Simulation summary

formula, symmetry, system, theory, remark, result
yttrium sesquiselenide, "R-3c, No. 167", -, PBEsol, -, bulk modulus 64 GPa
CsCu2Cl2I, P21/m, -, AM05, doubtful: it includes the strain energy of another functional's geometry, E_f -0.9 eV atom⁻¹
Ba2ZnSeO6, Fm-3m, -, PBEsol, -, longitudinal wave speed c_L in a polycrystal 5.511 km/s; transverse acoustic velocity v_T in polycrystalline form 2.897 km/s; Debye temperature derived from elastic moduli 415.8 K
gamma-nickel(II) orthosilicate, -, +3% biaxial strain in the (111) plane, PBEsol, -, theoretical VBM–CBM gap 0.6 eV
Ru4Al3Sn intermetallic, "Pmmm, No. 47", on the lattice of Ru4Al3Ge, r2SCAN, -, total EPC strength λ 0.335; electron mean free path at 300 K 9.684 nm
Cu2GeSTe2, "Imm2, No. 44", -1.5% uniaxial strain along [001], r2SCAN, -, average DOS within approximately ±0.2 eV of the Fermi level 0.256 states/eV per atom; E_strain 0.624 meV atom⁻¹; applied uniaxial stress (σ > 0 for tension) -0.542 GPa
ZnHg3STe3, "R3m, No. 160", -, MACE-MPA-0 (machine-learned potential), -, volume per atom 33 Å³/atom
CsAg2F3 (cesium silver fluoride), "Immm, No. 71", -, LDA, -, E_f -1.6 eV atom⁻¹